Computed values

| compound | space group | case | functional | remark | result |
|---|---|---|---|---|---|
| alpha-Al2O3 | R-3c | interstitial Fe, net spin 2 μB at charge +2 and 3 μB at charge +1, in a metastable form at charge +2 | HSE06 hybrid DFT | a lower electronic state was found; such values missed their lab check | Franck–Condon shift dFC in charge state +2, from the geometry of charge state +1 1.48 eV; Huang–Rhys factor for lattice relaxation after the charge-state change +1 → +2, evaluated in charge state +2 18; energy of the effective phonon mode at charge +2, 1D configuration coordinate for the +2/+1 transition 75 meV; Franck–Condon shift dFC in charge state +1, from the geometry of charge state +2 1.54 eV; Huang–Rhys factor for lattice relaxation after the charge-state change +2 → +1, evaluated in charge state +1 19; energy of the effective phonon mode at charge +1, 1D configuration coordinate for the +2/+1 transition 75 meV |
| diamond-cubic germanium | Fd-3m | substitutional Mn impurity (Mn_Ge), at the measured lattice, charge -1, spin 2, about Cs symmetry, nucleus: Ge with 4 Ge at 2.42 to 2.46 Å, 4.06 Å from the atom with the most spin, mean of 2 alike | DD-PBE0 on HSE06 geometries | - | atomic spin population (Voronoi partitioning) 0.017 electrons |
| HfO2(-111) (monoclinic, fluorinated, 18.3 F/nm²) | - | one impact of a neutral 25 eV He atom, incident at 90° to the surface plane, undeflected path 1.14 Å from F and 1.30 Å from Hf, respectively 1.0 Å above and 0.5 Å below the highest host atom, depth positive below that atom, target temperature 0 K | r2SCAN molecular dynamics | one trajectory, not a mean | instantaneous separation r between the projectile and its nearest neighbour at 312.8 fs 1.68 Å |
| fourth transition state for breaking the Si-N bond of SiF3-NHCH3 by OH⁻ in water, with SiF3-NHCH3 as a cluster model of SiCN | - | 3 further explicit waters, etchant at 1 mol/L, associative path; at this point: Si-N breaks | ωB97M-V/SMD//B3LYP-D4 | - | Wiberg bond index (WBI) for the Si-N bond to the departing group 0.05; q_IAO(central Si) 2.03 e; charge of the departing N atom in the intrinsic atomic orbital basis -0.69 e |
| 4H-silicon carbide | - | F-Si pair (F_C–Si_C), ground-state configuration in each charge state | HSE06 hybrid DFT | not checked against measurements | Ω_rel at q = 0 20.2 Å^3; slope of the defect formation energy versus biaxial strain in the (001) plane (tensile positive) for charge state 0 -305 meV/%; rate of change of the formation energy with uniaxial-stress tensile strain along [100], q = 0, lowest value over orientations -202 meV/%; strain derivative of the defect formation energy for uniaxial stress along [100] (tensile strain positive), charge state 0, maximum over defect orientations 15 meV/% |
| F segregant at the Σ11 (332)[1-10] STGB in fcc Cu | - | area per solute atom of 1.20 nm² | r2SCAN meta-GGA | not checked against measurements | surface binding energy of the solute relative to a substitutional site in bulk Cu, negative for binding, at the most stable site on either fracture surface -2.76 eV |
| splitting of surface-bound CH3OH into surface-bound CH3O and H on the molybdenum (321) surface already carrying 2.4 cyclopentadienyl ligands per square nanometer | - | lateral cell area: 1.67 nm² | rev-vdW-DF2 | this method missed its lab check on clean surfaces' barriers; the layer has a lower arrangement that the search missed; the clean surface's cell may differ in width | ΔΔE_TS (covered − clean, each vs. gas phase) 0.35 eV |
| β-phase Si3N4(0001) at coverages of 6.0 NH2 nm⁻² and 6.0 NH nm⁻² | - | reaction N-H* + In(NMe2)3 → N-In(NMe2)2* + HNMe2 (first ligand exchange), lateral cell size 1.50 nm² | rev-vdW-DF2//r2SCAN+rVV10 | not checked against measurements | reactant Ead (negative for exothermic adsorption) -1.23 eV; energy of the separated products relative to the separated reactants -1.05 eV; E(separated products) − E(separated reactants) at the best site found -1.23 eV; energy change on going from infinitely separated reactants to surface-bound products, before any desorb -1.55 eV; desorption energy of the gas-phase product 0.50 eV |
| adsorbed NF3 on clean Cu2O(111) | - | molecular adsorption, coverage 0.81 nm⁻² | rev-vdW-DF2//r2SCAN+rVV10 | not checked against measurements; at best metastable, as a reacted form is lower in r2SCAN+rVV10 | binding energy to the surface (negative if bound) -0.46 eV |
| ordered In0.25Al0.75As | P-43m | F interstitial defect (F_i), ordered alloy | r2SCAN meta-GGA | - | nearest-neighbour distance dNN of F (neighbour: Al), charge +1 1.76 Å; nearest-neighbour distance dNN of F (neighbour: Al), charge -1 1.96 Å |
| amorphous In-Ga-Zn oxide (In:Ga:Zn = 2:3:1) | - | Ga atom (with a share of the trapped electrons; neighbours O at 1.90, 1.93 and 1.95 Å; nearest metal In at 2.60 Å; 1.97 Å from the defect) at an O vacancy holding one H (charge -1; as H on metal; the missing O was bonded to 1 In, 2 Ga and 1 Zn; nearest metals In at 1.6 Å, Ga at 2.0 Å, Ga at 2.1 Å, Zn at 2.7 Å and Ga at 3.5 Å) | r2SCAN meta-GGA | a learned potential made the glass; it may ionize in a larger cell; metals trap two of the electrons, and in HSE06 such forms are almost never as stable as charge +1 | ns(defect) − ns(no defect) within the same atom's sphere 0.13 |
| amorphous In-Ga mixed oxide with a molar In-to-Ga ratio of 1:2 | - | O atom (bonded to 2 In and 1 Ga; 3.50 Å from the defect) at an O vacancy holding one H (charge -1; as H on metal; the missing O was bonded to 2 In and 1 Ga; nearest metals In at 1.6 Å, Ga at 1.8 Å, In at 2.5 Å, Ga at 3.1 Å and Ga at 3.3 Å) | r2SCAN meta-GGA | such values missed their lab check; a learned potential made the glass; metals trap two of the electrons, and in HSE06 such forms are almost never as stable as charge +1 | oxygen-17 quadrupolar coupling C_Q 5.34 MHz; ηQ 0.27 |
| atomic Cl adsorbed on Al/Cu-terminated θ-CuAl2(101) | - | - | detailed balance with unit sticking on optB88-vdW//rev-vdW-DF2 | the same calculation in rev-vdW-DF2 missed its lab check on binding energies | log10 of the desorption rate constant in s⁻¹ at 200 °C -26.1; log10 of the desorption rate constant in s⁻¹ at 300 °C -19.1; log10 of the desorption rate constant in s⁻¹ at 400 °C -14.2 |
| Ta in place of one Ti atom 0.2 Å below the TiN(100) surface | - | - | BEEF-vdW on rescaled rev-vdW-DF2 geometries | the same calculation in rev-vdW-DF2 missed its lab check on pure metals; reference state: run without spin, though it may be magnetic | ΔE_seg (this site minus the equivalent site at 4.2 Å depth) -0.24 eV |
| SiH2F2 adsorbed on the Si/Ti-terminated Ti5Si3(0001) surface | - | - | r2SCAN+rVV10//rev-vdW-DF2 | the same calculation in rev-vdW-DF2 missed its lab check; run without spin, with rev-vdW-DF2's change with spin added; the program warned about an electronic state | ΔE_ads (negative for stable adsorption) -2.56 eV; E_f [HF(g)/SiH4(g)/H2(g) reference] -5.17 eV |
| interstitial H in non-crystalline In-Ti oxide of metal ratio In:Ti = 5:1 | - | sample #2 (155 atoms), Fermi level at the CBM, relative to ½H2 | HSE06 (relaxed in HSE06) | a learned potential made the glass; not checked against measurements | E_f at the most stable site (q = +1) -1.33 eV; ΔEf(q = -1) at the lowest-energy site, with q = -1 limited to the hydride 0.54 eV; most-stable-site formation energy (charge -1, OH plus two adjacent trapped electrons) -0.44 eV |
| reaction AlH3(N(CH3)3)* → AlH3* + N(CH3)3* on Ir(111) precovered with 3.1 acac per nm² | - | 1.61 nm² cell, acac: acetylacetonate | optB88-vdW//rev-vdW-DF2 | the same calculation in rev-vdW-DF2 missed its lab check on clean surfaces' barriers; the layer has a lower arrangement that the search missed; the barrier may be far too high, as the path may not begin at the reactant's lowest pose; the layer rearranges into a higher form than its reference, and a lower one may exist; the search may have missed a lower arrangement of the layer; only an estimate, as no saddle converged; the clean surface's cell may differ in width; the clean surface's value is doubtful | ΔΔE_TS (covered − clean, each vs. gas phase) 0.69 eV |
| a regular Al atom (as a self-trapping site) near the interface of amorphous Al2O3 on amorphous InGaZn4O7 | - | 2.2 Å into the amorphous Al2O3 from interface 2, at a site bonded to 4 O | TASK | one site in one model; shallow levels aren't counted | lowest-formation-energy charge state across the whole amorphous InGaZn4O7 band gap 0.00 e |
| gas-phase oxidative addition Mo(EtCp)2 + Si2H6 → Mo(EtCp)2(SiH3)2 | - | - | ωB97M-V//ωB97X-D3(BJ) | this method missed its lab check on transition metals' reaction enthalpies | molar reaction enthalpy ΔrH at T = 298 K -179.9 kJ/mol; ΔrG(100 °C, 1 bar) -102.0 kJ/mol; ΔrG(200 °C, 1 bar) -81.3 kJ/mol; ΔrG(300 °C, 1 bar) -60.7 kJ/mol; ΔrG(400 °C, 1 bar) -40.2 kJ/mol |
| (2×1)-reconstructed Si(100) surface with each dimer atom capped by one F | - | C atom (bonded to 3 H and N; one of 8 alike) of intact adsorbed Ti(NMe2)4, coverage = 0.85/nm2 | r2SCAN+rVV10 | partly dissociated, with a bond stretched by over 18%; at best metastable, as a reacted form is lower | shortest C-H bond distance 1.09 Å; maximum bond distance r_max(C–H) 1.10 Å; bond distance R(C–N) 1.45 Å; vertical distance above the highest heavy atom of the adsorbate-free surface 3.9 Å |
| Sr-substituted polar orthorhombic HfO2 with Sr on 6.25% of cation sites and 3.12% of the O sites vacant to compensate it | - | in-plane cell vectors of the polar phase's (111) plane scaled by -2% biaxial strain, own orientation of lowest energy, one special quasi-random Hf30Sr2O62 cell | HSE06 on r2SCAN+rVV10 geometries | not checked against measurements | energy referenced to the polar Pca21 film 0.0 meV per formula unit |
| Al7BN8 | Cm | Si on N's site, an ordered alloy, on the 2a site with 1 B + 3 Al neighbours at a mean 1.83 Å | G₀W₀@r2SCAN + r2SCAN relaxation energies | an unsure finite-size correction; the host's gap may be too narrow; not converged with the cell's size; not checked against measurements | (5+/4+) thermodynamic transition level above the valence band edge 2.29 eV; (4+/3+) thermodynamic transition level above the valence band edge 2.37 eV |
| amorphous In-Zn oxide (In:Zn = 5:1) | - | O atom (bonded to 4 In; 2.88 Å from the defect) at an O vacancy holding two H (charge 0; as two H on metals; the missing O was bonded to 2 In and 1 Zn; nearest metals Zn at 1.9 Å, In at 2.2 Å, In at 2.4 Å, Zn at 3.2 Å and In at 3.4 Å) | HSE06 on r2SCAN geometries | such values missed their lab check; a learned potential made the glass; the structure isn't a minimum in HSE06 | oxygen-17 quadrupolar coupling C_Q -1.93 MHz |
| monoclinic zirconia | P21/c | C-Ga pair (C_O–Ga_Zr), charge +2, spin 1/2, on the O site with 3 Zr at a mean 2.09 Å, about C1 symmetry, nucleus: C with 2 O at 1.34 Å, 1 Ga at 1.90 Å and 1 Zr at 2.68 Å, part of the defect and with the most spin | HSE06 hybrid DFT | - | ¹³C hyperfine A-tensor eigenvalue closest to zero 4.84 MHz; ¹³C hyperfine principal value A2 (intermediate in magnitude) 6.99 MHz; A(¹³C) principal value (largest in magnitude) 143 MHz; core contribution to A_iso(¹³C) -50.7 MHz |
| HfB2 | P6/mmm | C trapped at a vacancy of B, C next to 3 B, including the vacancy's formation, C taken from diamond, removed B referred to the pure element | r2SCAN meta-GGA | not checked against measurements | solution energy without ZPE correction 2.07 eV |
| Ga silicate Ga-O scission by HF with H3O⁺ (aqueous, cluster model Ga(OH)2(H2O)-OSi(OH)3) | - | via initial addition of the incoming ligand to the metal, 1 M etchant as a preformed complex, 3 added explicit waters | PBE0-D3(BJ)/SMD//B3LYP-D4 | this method missed its lab check; the change with temperature is unreliable; the metal has fewer neighbors than in many solids, so may react far more easily than its film; the metal may hold too few waters; ωB97M-V's barriers on metals are below measured ones; forms with a further bridge, which can be much lower, were left out | log₁₀(k_TST/s⁻¹) per bond (80 °C, [preassociated etchant] = 1 M) 6.5 |
| O-site F in amorphous Ga-Zn mixed oxide ([Ga]:[Zn] = 1:5) | - | site mean | HSE06 + transition-state theory with r2SCAN prefactors | a learned potential made the glass; not checked against measurements; a lower hop is often missed; one hop doesn't show how mobile it is | log10 of the lowest-barrier hop rate per second, charge +1, F moving to another site, at 100 °C -5.1; log10 of the lowest-barrier hop rate per second, charge +1, F moving to another site, at 250 °C 0.1; log10 of the lowest-barrier hop rate per second, charge +1, F moving to another site, at 400 °C 3.1 |
| orthorhombic Hf0.5Zr0.5O2 thin film between (111)-oriented TiN electrodes, with 5.6 additional oxygen atoms per square nanometer | - | added N atom (bonded to 3 Ti at 2.00 to 2.29 Å and 2 Zr at 2.16 to 2.39 Å; 1.4 Å outside the electrode's outer plane that the polarization points away from) at interstitial N (1.4 Å outside the electrode's outer plane that the polarization points away from) in a stack | r2SCAN meta-GGA | one small model of the interface; the oxide has a head-to-head domain wall; includes a wider rearrangement of the stack; atoms move off their sites | ground-state Bader charge of N -1.74 e |
| RhSi | Pnma | Nb migration by the interstitial mechanism, axes b < a < c | RPBE on r2SCAN geometries | not checked against measurements | Em along [010] 1.15 eV; migration energy for three-dimensional diffusion 1.56 eV; solution energy at the highest saddle point, relative to bulk Nb 4.59 eV; energy of the true interstitial relative to the lowest-energy configuration, in which it occupies a host site 0.62 eV; interstitial migration energy Em along a path that never takes a substitutional site 0.53 eV |
| amorphous form of Ga2O3 | - | Ga atom (bonded to 4 O; to 5 O without the defect; 2.22 Å from the defect) at an O vacancy holding one H (charge +1; as H on metal; the missing O was bonded to 3 Ga; nearest metals Ga at 1.9 Å, Ga at 2.2 Å, Ga at 2.6 Å, Ga at 2.7 Å and Ga at 2.9 Å) | LAK on r2SCAN geometries | such values missed their lab check; a learned potential made the glass | nuclear quadrupole coupling constant C_Q of ⁷¹Ga 28.6 MHz |
| amorphous In-Ga mixed oxide with a molar In-to-Ga ratio of 2:1 | - | O atom (bonded to 4 In; 2.62 Å from the defect) at an O vacancy holding one H (charge +1; as H on metal; the missing O was bonded to 4 In; nearest metals In at 2.2 Å, In at 2.2 Å, In at 2.4 Å, In at 2.6 Å and In at 3.6 Å) | r2SCAN meta-GGA | such values missed their lab check; a learned potential made the glass | oxygen-17 quadrupolar coupling C_Q -1.19 MHz; ηQ 0.78 |
| a shorted capacitor of polar (Pca21) ZrO2 (001) between Mo(110) electrodes | - | 8 cation planes thick, bcc Mo strained to fit the film, abrupt single-domain model, polarization counted from cubic fluorite, with 1/2 O added and 1/2 H added for each outermost cation at its top interface, polarized away from the top interface | RPBE on r2SCAN+rVV10 geometries | not checked against measurements | out-of-plane electric field in the film (negative when opposite to the polarization) 0.8 MV/cm |